{"formula": "SrMn2F6", "sg": "P-31m, no. 162", "xc": "r2SCAN+U", "net moment [μB/atom]": 1.11}
{"formula": "Na3Sb3O6(AsO4)2", "sg": "P21/c, no. 14", "xc": "r2SCAN with spin–orbit coupling", "valence spin splitting [meV]": 0.00, "valence spin splitting coefficient α [eV Å]": 0.00, "conduction spin splitting [meV]": 0.00, "conduction spin splitting coefficient α [eV Å]": 0.00}